Calculated properties

Cd3HgZnS5 (R3m) | PBEsol (remark: without LO-TO splitting) | highest zone-center phonon: 322 cm⁻¹
In3Al2P3Sb2 (R3m) | PBEsol (remark: without LO-TO splitting) | highest zone-center phonon: 414 cm⁻¹
Sn₆Ge₅Si (P3m1), Ga incorporated on the Ge sublattice (GaGe) (site 2 of 5), site fraction 1/15 | r2SCAN | density of states within about 0.4 eV of the Fermi level: 0.097 states/eV per atom
RuPt4Cu2Al (P4/mmm), neutral Ru-on-Pt antisite, 32-atom cell | PBEsol | density of states within about 0.4 eV of the Fermi level: 0.893 states/eV per atom
(10-10) Ca₃AuSn₃Ge₂ surface (P-62m), 13.0-Å-thick slab | r2SCAN | work function: 3.0 eV
InGa3N2As2 (Pm), neutral As-on-N antisite (next to 3 Ga and 1 In), 32-atom cell, from the pure elements | HSE06 (remark: doubtful: it includes the strain energy of another functional's geometry) | formation energy: -1.3 eV
RhNiZn₂ (Fm-3m) | PBEsol | formation energy: -0.3 eV per atom
TiMo₇ (P4/mmm), neutral Ti-on-Mo antisite defect (TiMo) (site 4 of 4), 32-atom supercell | HSE12s | density of states within about 0.4 eV of the Fermi level: 0.469 states/eV per atom
AuAg₅Zn₆ (Cmmm), Ga incorporated on the Zn sublattice (GaZn) (next to 6 Ag and 2 Au), site fraction 1/18 | r²SCAN+SOC | density of states within about 0.4 eV of the Fermi level: 0.231 states/eV per atom
KLaS2 (R-3m), (11-20) surface, 8.5 Å film | PBEsol | surface energy: 0.7 J/m²
Cd₇Se₅Te₂ (I-4m2) | PBEsol0 | calculated widest gap near the Fermi level: 1.766 eV | calculated gap between filled and empty levels: 1.766 eV
Zr₂CuAuIn₂ (P-4m2) | MACE-MPA-0 (machine-learned potential) | volume: 22 Å³ per atom
Ti₂RuAu (P4/mmm) | PET-OMat-S (machine-learned potential) | formation energy: -0.5 eV per atom
ordered Cs₀.₅K₀.₅MgSb₀.₇₅As₀.₂₅ (I4mm) | r2SCAN | hole mass (harmonic mean over directions): 0.560 m_e | shear modulus (Hill average): 11.95 GPa | Young's modulus (Hill average): 29.78 GPa | energy of mixing from CsKMg2Sb2 and CsKMg2As2 in the P4mm structure: 10.86 meV/atom | Poisson's ratio (Hill average): 0.246 | longitudinal speed of sound in a polycrystal: 3.128 km/s
Ag2BiSbSe4 (Imma), (110) surface, 8.6 Å film | r2SCAN | ionization energy: 4.5 eV
KLiS, (100)-cut slab, ~13 Å thick, outermost K replaced by Na | HSE06 | ionization energy: 5.3 eV
ordered LaP₀.₂₅Sb₀.₂₅As₀.₅ (Cmmm) | r2SCAN | mean distance from Sb to its 6 nearest neighbours: 3.210 Å
ordered TlOCl₀.₅Br₀.₅ (Pmm2), nanosheet, layer count 1 | r²SCAN+D3(BJ) | formation energy: -0.8 eV per atom
SnGe2Si5 (I-42m), neutral Si-on-Ge antisite, 32-atom cell | r2SCAN | mean outward shift of the defect site's first shell of neighbours: -0.035 Å | largest shift of a host atom: 0.035 Å
Sr2AuGe3 (Fmmm), Ag substituting for Au, 1 in 4 | PET-OMAD-S (machine-learned potential) | substitution energy: 0.7 eV
Pt₂In₃ (P-3m1) | LDA | density of states within about 0.2 eV of the Fermi level: 0.249 states/eV per atom
LaPdAuAg (R3m), neutral Au vacancy (VAu), supercell size: 32 atoms, reference: pure elements | r2SCAN | formation energy: 1.3 eV
PdAu₃Cu₂In₃ (P-62m), neutral In vacancy (VIn), 27-atom supercell | HSE06 | density of states within about 0.4 eV of the Fermi level: 0.257 states/eV per atom
(001) TiVGe surface (I4/mmm), 20.8-Å-thick slab | PET-OMat-S (machine-learned potential) | surface energy: 1.5 J/m²
MgCd4Se5 (I-4), (100) surface, 4.8 Å film | LDA | ionization energy: 5.9 eV
FeAlSi (I4mm), neutral Fe vacancy (VFe), supercell size: 27 atoms, reference: pure elements | MACE-MPA-0 (machine-learned potential) | formation energy: 2.1 eV
Zn3Se2Te (I-4m2), (100) surface, 8.2 Å film | r²SCAN+SOC | calculated smallest direct gap: 1.981 eV
Y₂Pt₂Sn (P4/mbm), Fe incorporated on the Pt sublattice (FePt), site fraction 1/12 | r2SCAN | density of states within about 0.4 eV of the Fermi level: 0.554 states/eV per atom | net spin moment of the cell: 0.000 μB | largest spin moment on one atom: 0.000 μB
HfTaTe₂Se₂ (P2/m) | vdW-DF3-opt2 | density of states within about 0.4 eV of the Fermi level: 0.444 states/eV per atom
SrBi₂O₆ (P-31m), Ru incorporated on the Bi sublattice (RuBi), 6.25% Ru substitution | rMS-RPBEl | net spin moment of the cell: 3.001 μB | largest spin moment on one atom: 1.846 μB
ordered Sc₀.₂In₀.₂Ga₀.₂Al₀.₄N (C222₁) | r2SCAN | volume: 12 Å³ per atom
(010) Mg₂PtPd₃ surface (Cmmm), 6.1-Å-thick slab | HSE06 | calculated band gap: 0.0 eV